DFT results

According to DFT (PBEsol), hexagonal HfU2 (P6/mmm) has a Debye characteristic temperature from elastic data of 288.8 K.